r2SCAN meta-GGA predicts that GaInO3 (Cm, no. 8) (-2% [010] uniaxial strain) has a mean electron mass of 0.21 electron masses.
DFT-LDA predicts that tin monoxide (SnO) (Pmn21, no. 31) (-3% equibiaxial strain in (010)) has a mean electron mass of 0.26 electron masses.
vdW-DF-cx gives Ga4TeSe3 (P3m1) (+2.4% uniaxial strain along [11-20], other dimensions held) (remark: doubtful: the gap is so narrow that the bands may be inverted) a mean electron mass of 0.07 electron masses.
PBE+D3(BJ) predicts that MgSnSeTe (R3m, no. 160) has a mean electron mass of 0.32 electron masses.
rev-vdW-DF2 predicts that SnPbO2 (Pma2, no. 28) has a mean electron mass of 0.37 electron masses.
DFT (PBEsol) gives anatase TiO2 (I41/amd) (-3% biaxial strain in the (110) plane, other dimensions held) a mean electron mass of 0.51 electron masses. Measurements on unstrained TiO2 (anatase, I41/amd) find an electron mass of 1 m_e (single crystal).
DFT (PBE) predicts that Hf2ScRbO6 (Amm2, no. 38) (at 5 GPa) (remark: doubtful) has a mean electron mass of 1.92 electron masses.
DFT (PBE) predicts that Ga9In2YN12 (P1, no. 1) (-1.5% equibiaxial strain in (010)) has a mean electron mass of 0.14 electron masses.
r2SCAN meta-GGA gives SnGa8GeO16 (P-1, no. 2) (-3% equibiaxial strain in (010)) a mean electron mass of 0.29 electron masses.
PBE+D3 predicts that Hg2ZnS3 (C2) has a mean electron mass of 0.45 electron masses.
r2SCAN+D4 predicts that Al2In3P5 (I-4m2, no. 119) has a mean electron mass of 0.26 electron masses.
DFT (PBEsol) gives Al3PAs2 (Imm2) (on the lattice of Ga3PAs2) (remark: doubtful) a mean electron mass of 0.31 electron masses.